{"compound": "free-standing (001) slab of tetragonal (P42/nmc) ZrO₂ with 4 cation layers", "system": "reference cell for hkl: 3.6 × 3.6 × 5.2 Å, adsorbate loading per face: 2 H₂O per 26 Å²", "method": "r2SCAN+rVV10", "remark": "not checked against measurements", "ΔE_bulk of the parent phase relative to the m-phase (P21/c) [meV per cation]": 60.9}
{"compound": "free-standing (101) slab of tetragonal (P42/nmc) HfO₂ with 2 cation layers", "system": "reference cell for hkl: 3.6 × 3.6 × 5.2 Å, adsorbate loading per face: 4 H₂O per 45 Å²", "method": "HSE06 on r2SCAN+rVV10 geometries", "remark": "not checked against measurements", "ΔE_bulk of the parent phase relative to the m-phase (P21/c) [meV per cation]": 154.7}